DFT results

r²SCAN predicts that a (110)-oriented surface of L12 Al3Li has a WF of 3.96 eV.